Within G0W0 from HSE06 with spin-orbit coupling, SbSiTe₃ [R-3, #148] is found to have an E$_{inv}$ (G0W0, negative for inverted bands) of 0.87 eV and a G0W0 class margin of 0.87 eV. CuTaF$_{6}$ [#148] was studied in r²SCAN+rVV10, where its modulus of rigidity equals 12 GPa and its Young modulus equals 30 GPa. Mn$_{3}$Al$_{2}$Ge [#65] was studied in r2SCAN, where its D$_{calc}$ equals 5.81 g/cm3, its formation energy ΔE$_{cp}$ relative to the most competing phases equals 20 meV atom⁻¹, its cohesion energy equals 3.71 eV per atom and its electronic DOS g(E$_{F}$) equals 0.42 per eV per atom. CaPb$_{7}$ [#225] was studied in r2SCAN, where its average volume per atom equals 31 Å³/atom. HT-clinoenstatite MgSiO$_{3}$ was studied in diffusion Monte Carlo on cohesion (with LDA's fixed nodes, against r²SCAN), where its change in cohesive energy on going from DFT to diffusion QMC equals 0.01 eV per atom. Rb$_{2}$CaF$_{4}$ [#139] was studied in r²SCAN+rVV10, where its D$_{calc}$ equals 3.54 g/cm3, its formation energy ΔE$_{cp}$ relative to the most competing phases equals 9 meV atom⁻¹ and its cohesion energy equals 4.57 eV per atom. Within r2SCAN, ScRhSe [F-43m] is found to have a modulus of rigidity of 39 GPa and a Young modulus of 107 GPa. Within r2SCAN, orthorhombic YCrO$_{3}$ is found to have a net magnetic moment per magnetic atom with unconstrained spin directions of 0.00 Bohr magnetons. Within r2SCAN, CaCu5-type LaNi$_{5}$ (21-31) is found to have a surface formation energy of 1.9 J/m². FeB-type HfSi was studied in PBEsol, where its formation enthalpy equals -0.9 eV per atom. Measurements on it find a formation enthalpy of -34 kcal/mol (298 K, listed as formation energy). orthorhombic CaVO$_{3}$ was studied in HSE06, where its max. atomic moment equals 0.75 Bohr magnetons, its magnetization equals 0.00 T and its energy of the lowest non-ferromagnetic order relative to the ferromagnetic state equals -6 meV per magnetic atom. Ni$_{3}$Cu$_{13}$ [#38] was studied in r2SCAN, where its formation enthalpy equals 0.0 eV per atom.